CoNiZrHf (F-43m), lattice fixed to that of HfZrRuCo by PBEsol+DMFT -> highest long-lived on-site d-electron moment in the paramagnetic (PM) phase 0.456 μB, max. d-shell μ<sub>inst</sub> 1.525 μB, m*/m<sub>band</sub> 1.418
HfCoF<sub>6</sub> (R-3) by PBEsol+DMFT -> highest long-lived on-site d-electron moment in the paramagnetic (PM) phase 2.922 μB, max. d-shell μ<sub>inst</sub> 2.935 μB
Co<sub>2</sub>Pt<sub>3</sub>Mo<sub>3</sub> (Pmm2), [001], [100] shear strain component = +3% by PBEsol+DMFT -> highest long-lived on-site d-electron moment in the paramagnetic (PM) phase 0.752 μB, max. d-shell μ<sub>inst</sub> 1.778 μB, m*/m<sub>band</sub> 1.724
Cu<sub>7</sub>Nb (Fm-3m), lattice fixed to that of CrCu<sub>7</sub> by PBEsol+DMFT -> highest long-lived on-site d-electron moment in the paramagnetic (PM) phase 0.987 μB, max. d-shell μ<sub>inst</sub> 1.989 μB, m*/m<sub>band</sub> 1.553
Br5 I1 Mo1 Rb2 (No. 107) by PBEsol+DMFT -> highest long-lived on-site d-electron moment in the paramagnetic (PM) phase 1.921 μB, max. d-shell μ<sub>inst</sub> 2.361 μB, m*/m<sub>band</sub> 3.318
ZrMo3V2N6 (P3m1) by PBEsol+DMFT -> highest long-lived on-site d-electron moment in the paramagnetic (PM) phase 0.369 μB, max. d-shell μ<sub>inst</sub> 1.755 μB, m*/m<sub>band</sub> 1.308
VTi<sub>3</sub>O<sub>8</sub> (Immm), +1.5% (100) biaxial strain, out-of-plane dimension fixed by PBEsol+DMFT -> highest long-lived on-site d-electron moment in the paramagnetic (PM) phase 0.967 μB, max. d-shell μ<sub>inst</sub> 1.539 μB
SnAlFe (I4mm), (001) plane strained biaxially by +1.5% by PBEsol+DMFT -> highest long-lived on-site d-electron moment in the paramagnetic (PM) phase 0.911 μB, max. d-shell μ<sub>inst</sub> 1.846 μB, m*/m<sub>band</sub> 2.968
LaYNi4Si4 (Cmmm) by PBEsol+DMFT -> highest long-lived on-site d-electron moment in the paramagnetic (PM) phase 0.077 μB, max. d-shell μ<sub>inst</sub> 0.989 μB, m*/m<sub>band</sub> 1.187
AlRu<sub>2</sub>Y<sub>3</sub> (P4/mmm) by PBEsol+DMFT -> highest long-lived on-site d-electron moment in the paramagnetic (PM) phase 0.025 μB, max. d-shell μ<sub>inst</sub> 1.452 μB, m*/m<sub>band</sub> 1.060
Mo<sub>2</sub>Lu<sub>2</sub>C<sub>3</sub> (C2/m) by PBEsol+DMFT -> highest long-lived on-site d-electron moment in the paramagnetic (PM) phase 0.052 μB, max. d-shell μ<sub>inst</sub> 1.722 μB, m*/m<sub>band</sub> 1.051
Fe<sub>2</sub>CoMo (P4/mmm) by PBEsol+DMFT -> highest long-lived on-site d-electron moment in the paramagnetic (PM) phase 0.520 μB, max. d-shell μ<sub>inst</sub> 1.865 μB, m*/m<sub>band</sub> 1.667